{"compound": "the aqueous cleavage of the Hf-O bond of Hf(OH)3-OZr(OH)3 (a cluster model of doped or mixed HfO2) by H2O2 (keeping its O-O bond)", "system": "3 further explicit waters, etchant at 1 mol/L, a path on which the metal first binds the new group", "method": "ωB97M-V/C-PCM//B3LYP-D4", "remark": "this method missed its lab check; includes the metal's uptake of water; the metal may hold too few waters; forms with a further bridge, which can be much lower, were left out", "G_rel of TS4 (Hf-O scission, H transfer, T = 25 °C, isolated reactants as zero) [kJ/mol]": -93.5, "Gibbs free energy of the product complex relative to the separated reactants at 25 °C [kJ/mol]": -114.8}
{"compound": "hydroxylated (1̄11) surface of monoclinic HfO₂ with 2.3 terminal and 2.3 bridging OH groups per nm²", "system": "Hf atom (in C9H16HfN2; bonded to 2 N and 6 C, and to 2 O of the surface) of the adsorbed product of the step O-Hf(C5H5)(NMe2)2* + O → O-Hf(C5H5)(NMe2)(NMeCH2)* + OH (earlier: HfCp(NMe2)3 binds at O-H and loses NMe2 as HNMe2), θ = 0.76 nm⁻²", "method": "PBEsol ΔSCF on r2SCAN+rVV10 geometries", "remark": "its lab check passed, but had no case like this; the product may have lower forms; less sure for a transition metal in a compound", "Hf 4f7/2 core-level shift with respect to the substrate line [eV]": -0.36}
{"compound": "α-quartz SiO₂(0001) with a geminal silanol density of 9.7 nm⁻²", "system": "etch step (*O)2SiF2 + HF(g) + MeOH(g) → (*O)SiF3 + *OH + CH3OH(g) (HF breaking the Si-O back bond, with MeOH as the proton's relay), in-plane cell area of 1.44 nm²", "method": "HSE06-D3(BJ)//r2SCAN+rVV10 with a CCSD(T) cluster correction", "remark": "r2SCAN+rVV10 missed its lab check on barriers; a higher saddle may lie on the way; a lower path may exist", "E_a (from the adsorbed state) [eV]": 1.79, "barrier height relative to the separated reactants [eV]": 0.45, "reverse barrier from the adsorbed products [eV]": 0.81, "largest forward energy span between any two states of the reaction profile, including desorption [eV]": 1.79}
{"compound": "Sn at the [0001] Σ13 (314̄0) symmetric tilt grain boundary in hcp Ru", "system": "one solute per 0.83 nm² of boundary area", "method": "r²SCAN", "remark": "not checked against measurements; the host has moments that may be an artifact", "solute energy at the fracture surface, left in place after cleavage, relative to substitutional solution in bulk Ru (negative = segregates) [eV]": -2.49}
{"compound": "rock salt AlN with As on 2.08% of the anion sites", "system": "variable-cell relaxation to zero stress, Al₄₈N₄₇As supercell", "method": "r2SCAN+rVV10", "remark": "this method missed its lab check", "E − E_wz [meV per formula unit]": 366.1}
{"compound": "calcium- and zirconium-codoped wurtzite AlN, with 16.7% and 16.7% of cation sites occupied, respectively", "system": "(0001) film under +2% biaxial strain, one quasirandom Al₃₂Ca₈Zr₈N₄₈ supercell, lowest of the unconstrained polarization-reversal paths found, 48 f.u. reversed", "method": "r2SCAN+rVV10", "cell volume per cation at the saddle point [Å³]": 24.75, "saddle-point c/a ratio": 1.491, "calculated energy gap (at the transition state) [eV]": 2.27}
{"compound": "first-order saddle point on the gas-phase protolysis pathway from Ta(OH)₂I₃ + H₂O to Ta(OH)₃I₂ + HI", "system": "step 2 of 2 on the singlet surface", "method": "ωB97X-D3(BJ)", "H-I bond distance (bond that forms during the reaction) [Å]": 1.82, "Mayer bond order of the H–I bond formed in the reaction": 0.68}
{"compound": "gaseous CoEt(CO)4⁻", "system": "doublet, rearranged, anion of: tetracarbonyl(ethyl)cobalt", "method": "ωB97X-D3(BJ)", "zero-point energy correction [eV]": 2.676}
{"compound": "Si₂H₆(ads) → SiH₃SiH₂(ads) + H(ads) on Si-terminated NiSi₂(111), CH₂CHCH₂-precovered at 5.2 nm⁻²", "system": "A = 1.15 nm²", "method": "optB88-vdW//rev-vdW-DF2", "remark": "not checked against measurements; the surface itself rearranges; the layer rearranges into a lower form than its reference; the layer rearranges into a higher form than its reference, and a lower one may exist; the layer has a lower arrangement that the search missed; the search may have missed a lower arrangement of the layer", "reaction energy at infinite separation of the adsorbed species [eV]": -0.13}
{"compound": "fcc Pt", "system": "Mo–vacancy pair moving on the Pt sublattice, path: the lowest for long-range travel", "method": "PBEsol", "remark": "an unconfirmed saddle; this method missed its lab check", "lowest principal component of the activation elastic dipole tensor, transition state minus the orientation average of the ground state (positive if the crystal expands) [eV]": 1.2, "intermediate principal value of the saddle-point elastic dipole tensor relative to the orientation-averaged ground state (positive = expansive) [eV]": 4.0, "largest principal value of the saddle-point elastic dipole tensor relative to the orientationally averaged ground-state dipole tensor (positive for lattice expansion) [eV]": 13.3}
{"compound": "reaction Ta(N(CH3)2)5(NH)* → Ta(HN(CH3)2)(N(CH3)2)4N* on N-terminated ε-TaN(10-11)", "method": "harmonic transition-state theory on optB88-vdW//rev-vdW-DF2", "remark": "the same calculation in rev-vdW-DF2 missed its lab check on barriers; only an estimate, as no saddle converged", "log10 of the rate constant of the forward reaction in s⁻¹ at 200 °C": 2.8, "log10 of the rate constant of the forward reaction in s⁻¹ at 300 °C": 4.9, "log10 of the rate constant of the forward reaction in s⁻¹ at 400 °C": 6.3, "log₁₀ of the backward rate constant k_b (s⁻¹) at 300 °C": 2.8}
{"compound": "Ti(CH3CH(CH2)O)(CH3CH(CH3)O)3 adsorbed on Si/Ti-terminated C54-TiSi2(131) (axes a < b < c)", "method": "optB88-vdW//rev-vdW-DF2", "remark": "the same calculation in rev-vdW-DF2 missed its lab check", "reaction energy to form it from solid titanium and gaseous CH₄, H₂O and H₂ [eV]": 0.29}
{"compound": "amorphous Si₄₀O₇₀ (SiOₓ, x = 1.75)", "system": "reaction Si-Si + HCl → Si-Cl + H-Si of one molecule with one Si-Si bond, at one 2.29 Å bond picked as typical, with the attacked Si bonded to 3 O and 1 Si, and the leaving Si to 3 O and 1 Si at angles of 108°, 109° and 111° to the bond, before the molecule comes", "method": "r2SCAN+rVV10", "remark": "the glass is a bond-switching model", "Bader effective charge of the Si being attacked [e]": 2.38, "Bader charge q(Si) of the leaving atom [e]": 2.56}
{"compound": "glassy In₂O₃", "system": "O atom (bonded to 3 In at 2.02 to 2.12 Å), sample 7, generated by quenching, no defect introduced", "method": "LAK on r2SCAN geometries", "remark": "such values missed their lab check; a learned potential made the glass", "oxygen-17 quadrupolar coupling C_Q [MHz]": 4.85}
{"compound": "aqueous cleavage of the Si-C bond of SiH-CH2 at a corner of the cage Si4(CH2)6, whose other corners bear H (a cluster model of SiC) by acid hydrolysis with H3O⁺", "system": "3 more waters included explicitly, 1 mol dm⁻³ etchant, proceeds dissociatively", "method": "LC-ωPBE-D3(BJ)/SMD//B3LYP-D4", "remark": "this method missed its lab check; probably too high, as the hydronium must stay beside the bond", "activation free energy at 25 °C (largest rise from the reactants or any earlier minimum) [kJ/mol]": 179.6, "common logarithm of the transition-state theory (TST) rate per bond per second in 1 molar etchant at 25 °C": -18.7}
{"compound": "Al(CH₃)₃* → Al(CH₃)₂* + CH₃* on the Al/Rh-terminated RhAl(110) surface with 15.8 preadsorbed Al atoms/nm²", "system": "A = 1.01 nm²", "method": "harmonic transition-state theory on r2SCAN+rVV10//rev-vdW-DF2", "remark": "the same calculation in rev-vdW-DF2 missed its lab check on clean surfaces' barriers; the surface itself rearranges", "log10 of the rate constant of the forward reaction in s⁻¹ at 200 °C": 11.7, "log10 of the rate constant of the forward reaction in s⁻¹ at 300 °C": 11.9, "log10 of the rate constant of the forward reaction in s⁻¹ at 400 °C": 12.1, "common logarithm of the rate constant of the back reaction in s⁻¹ per site, at 300 °C and unit coverages": 10.2, "log10 of the probability of reaction per surface impingement from the gas at 300 °C": 0.0}
{"compound": "α-Al2O3", "space_group": "R-3c", "system": "Ca on Al's site next to Hf on Al's site, in its lowest form at each charge", "method": "r²SCAN", "remark": "not checked against measurements", "minimum principal component of the elastic dipole tensor for q = 0 (positive = expansive) [eV]": 26.9, "middle principal value of the elastic dipole tensor P_ij at q = 0 (positive = expands the crystal) [eV]": 39.8, "elastic dipole tensor, max. principal value (q = 0, > 0 for expansion) [eV]": 39.8}
{"compound": "Ni(iPr-amd)2* → Ni(CH₃CH(CH₂)NC(CH₃)NCH(CH₃)CH₃)(iPr-amd)* + H* on Al/Ni-terminated NiAl(110) with 3.0 C₂H₅ per nm² preadsorbed", "system": "1.64 nm² cell, iPr-amd: N,N'-diisopropylacetamidinate", "method": "RPBE//rev-vdW-DF2", "remark": "the surface itself rearranges; the clean surface was searched harder than the layer; it binds differently on the clean surface", "coverage-induced shift of the transition-state energy from its clean-surface value, both relative to the gas phase [eV]": 2.04}
{"compound": "F⁻-induced Ga–O bond scission in the Ga₂O₃ model cluster GaF₂(H₂O)-OGa(OH)₂(H₂O) in water", "system": "3 additional explicit H₂O, etchant at 1 mol L⁻¹, path starting with binding of the new group at the metal center", "method": "ωB97M-V/C-PCM//B3LYP-D4", "remark": "this method missed its lab check; the metal has fewer neighbors than in many solids, so may react far more easily than its film; the metal may hold too few waters; ωB97M-V's barriers on metals are below measured ones; forms with a further bridge, which can be much lower, were left out", "activation free energy at 25 °C (largest rise from the reactants or any earlier minimum) [kJ/mol]": 42.5, "common logarithm of the transition-state theory (TST) rate per bond per second in 1 molar etchant at 25 °C": 5.4}
{"compound": "Si(100)-p(2×2) (clean, buckled dimers)", "system": "surface Si atom (bonded to 3 Si, and to O of the adsorbate; 0.4 Å below the adsorbate-free surface's top heavy atom; one of 2 alike) beside intact adsorbed MoO2Cl2, θ = 0.85 nm⁻²", "method": "HSE06 ΔSCF on r2SCAN+rVV10 geometries", "remark": "its lab check passed, but had no case like this; at best metastable, as a reacted form is lower", "BE(Si 2p3/2) relative to E_vac of the surface prior to adsorption (single-line experimental calibration) [eV]": 105.13, "Si 2p3/2 core-level shift with respect to the substrate line [eV]": 0.83}
{"compound": "reaction Rh(EtCp)(CO)2* → Rh(CO)2* + (EtCp)* on Rh(111) precovered with 10.2 H per nm²", "system": "A = 1.57 nm²", "method": "optB88-vdW//rev-vdW-DF2", "remark": "the same calculation in rev-vdW-DF2 missed its lab check on clean surfaces' barriers; DFT didn't follow the whole path", "forward activation barrier from the adsorbed reactant [eV]": 0.75, "transition-state energy referenced to the vapour-phase reactant [eV]": -2.39, "coverage-induced shift of the transition-state energy from its clean-surface value, both relative to the gas phase [eV]": 0.65}
{"compound": "wurtzite AlN with Sr on 8.33% of the cation sites and Zr on 8.33% of the cation sites", "system": "stress-free, one quasi-random Al40Sr4Zr4N48 cell, uniform polarization reversal through the layered hexagonal structure", "method": "r²SCAN", "remark": "the same calculation in r2SCAN+rVV10 missed its lab check; real films switch at far lower fields", "ideal coercive field from the steepest point of the switching energy profile, forward [MV/cm]": 34.6, "theoretical intrinsic coercivity from the steepest slope of the polarization-reversal path, backward [MV/cm]": 28.3}
{"compound": "a-In–Ga–Zn–O with cation ratio In:Ga:Zn = 10:1:1", "system": "O atom (bonded to 4 In at 2.09 to 2.24 Å), sample 6, generated by quenching, no defect introduced", "method": "r2SCAN with semicore states", "remark": "such values missed their lab check; a learned potential made the glass", "oxygen-17 quadrupolar coupling C_Q [MHz]": 3.25}
{"compound": "Si vacancy near the interface of SiO₂ on the polar faces of 4H-SiC (model 3)", "system": "interface 1 between SiO₂ and the Si face, (0001), of 4H-SiC, site 0.6 Å into the 4H-SiC, bonded to 3 C and 1 O", "method": "HISS", "remark": "one site in one model; shallow levels aren't counted; the defect moves or rebonds away from this site; includes a wider rearrangement of the stack; its rebonding leaves an atom further out short of a bond; a broken-symmetry spin state", "equilibrium charge state for E_F = E_VBM of 4H-SiC [e]": 2, "defect charge state with the Fermi level at the conduction band edge of 4H-SiC [e]": -3}
{"compound": "amorphous Ga2O3", "system": "Ga atom (bonded to 4 O at 1.76 to 1.91 Å), defect-free, quenched sample 5", "method": "r2SCAN with semicore states", "remark": "such values missed their lab check; a learned potential made the glass", "nuclear quadrupole coupling constant C_Q of ⁷¹Ga [MHz]": -26.9}
{"compound": "a-In–Ga–Zn–O with cation ratio In:Ga:Zn = 1:2:1", "system": "Zn atom (bonded to 5 O; to 4 O without the defect; 3.47 Å from the defect) at an O vacancy holding one H (charge +1; as H on metal; the missing O was bonded to 2 Ga and 1 Zn; nearest metals Ga at 1.6 Å, Zn at 2.6 Å, Ga at 2.7 Å, Ga at 2.9 Å and Ga at 3.1 Å)", "method": "r²SCAN", "remark": "such values missed their lab check; a learned potential made the glass", "zinc-67 quadrupolar coupling C_Q [MHz]": -39.5, "EFG asymmetry parameter η": 0.09}
{"compound": "amorphous ternary oxide containing indium and gallium in a mole ratio of 2 to 1", "system": "O atom (bonded to 2 In and 2 Ga; 3.79 Å from the defect) at an O vacancy (charge +2; the missing O was bonded to 1 In and 2 Ga; nearest metals Ga at 2.1 Å, In at 2.2 Å, Ga at 2.6 Å, Ga at 2.8 Å and In at 3.6 Å)", "method": "r²SCAN", "remark": "such values missed their lab check; a learned potential made the glass; includes a lasting rearrangement of the glass", "oxygen-17 quadrupolar coupling C_Q [MHz]": 1.78, "EFG asymmetry parameter η": 0.59}
{"compound": "Nb4N3", "space_group": "I4/mmm", "system": "Li on Nb's site, the lowest of the inequivalent sites, rich limits set by the pure elements or spontaneous vacancies, ignoring other compounds", "method": "PBEsol on r2SCAN geometries", "remark": "not checked against measurements", "solution energy of Li under Nb-rich conditions, relative to bulk Li [eV]": 0.39, "solution energy of Li under N-rich conditions, relative to bulk Li [eV]": -1.64}
{"compound": "ZrN (100) surface, bare before adsorption, with 1.2 × 10¹⁴ H atoms/cm² adsorbed", "system": "cell area 0.84 nm²", "method": "r2SCAN+rVV10", "Bader charge state (average net charge) of newly added H attached to 1 Zr [e]": -0.64, "mean H-Zr bond length for added H bonded to 1 Zr [Å]": 1.939}
{"compound": "dissociation of adsorbed SiI₃ into adsorbed SiI₂ and I on Mo/Si-terminated tetragonal MoSi₂(110)", "method": "rev-vdW-DF2", "remark": "this method missed its lab check", "forward activation barrier from the adsorbed reactant [eV]": 0.27}
{"compound": "wurtzite ZnO", "system": "Pb on the Zn site (Pb_Zn), total magnetic moment 0 μB for q = +2 and 1 μB for q = +1", "method": "HISS", "remark": "such barriers missed their lab check, and real ones can be far lower", "nonradiative electron capture barrier in the Marcus approximation, charge state +2 before capture [eV]": 0.15, "classical hole-capture energy barrier from the crossing of the configuration-coordinate curves, initial charge +1 [eV]": 0.09, "Marcus activation energy for hole capture by the defect in charge state +1 [eV]": 0.09}
{"compound": "a-Si₃N₄ (4.3 F nm⁻², 4.3 NH nm⁻²)", "system": "etch step (*N)3SiF + HF(g) + HF(g) → (*N)2SiF2 + *NH + HF(g) (HF breaking the Si-N back bond, with a second HF as the proton's relay), reacting Si: initial d(Si-F) = 1.58 Å, d(Si-N) = 1.73, 1.77, 1.80 Å, 1.80 Å bond broken, 1.16 nm² supercell", "method": "r2SCAN+rVV10", "remark": "not checked against measurements; its edge-sharing tetrahedra may be unusually reactive; one patch of a glass that a learned potential made; one site of one small amorphous model; the surface is metastable, as it has a lower form", "ΔE (separated reactants → separated products) [eV]": -2.05, "reaction energy from separated reactants to adsorbed products [eV]": -2.76, "energy required to desorb the volatile reaction product [eV]": 0.71}